Computed values

We ran r²SCAN+U on CaCu3Fe2Sb2O12 (No. 201) and found that its gap slope with pressure is 5.6 meV/GPa, its theoretical gap slope with log volume is -1.13 eV, its theoretical least direct gap slope with log volume is -1.99 eV, its log moment slope with log volume is 0.05 and its hydrostatic bulk modulus is 203 GPa.

When Ce2NiSe4 (P21/m) is calculated with r2SCAN, the volume is 24 Å³/atom.

When TiMoSi (No. 62) is calculated with r2SCAN (remark: metallic, and in good metals electrons carry most of the heat), the bulk over shear modulus is 1.80, the longitudinal sound speed is 7.35 km/s, the transverse sound speed is 4.15 km/s, the mean sound speed is 4.61 km/s, the Debye temperature is 555 K and the minimum lattice thermal conductivity is 1.4 W/(m K).

We ran r2SCAN on D019 Fe3Ga and found that its interband ε2 (3 eV) is 14 and its interband ε2 (5 eV) is 6.5.

When Li2PuSe3 (No. 12) is calculated with r2SCAN, the electron mass (along a) is 6.1 m_e and the electron mass (along b) is 22 m_e.

When Sr2ZnIn3 (No. 8) is calculated with r2SCAN, the mean Bader basin volume (Sr) is 21.3 Å³, the mean Bader basin volume (Zn) is 25.2 Å³ and the mean Bader basin volume (In) is 33.6 Å³.

We ran r2SCAN on Hf5Sn3Se (No. 193) and found that its unscreened plasma energy of free electrons is 2.47 eV, its least unscreened plasma energy over polarisations is 2.11 eV, its lowest plasmon is 17.73 eV, its sunlight absorbed by an opaque piece is 48 %, its daylight through a 10 nm film is 25 % and its width of hyperbolic range is 0.00 eV.

When ScMnAu4 (No. 123) is calculated with r2SCAN, the largest spin moment within a sphere is 4.21 μB.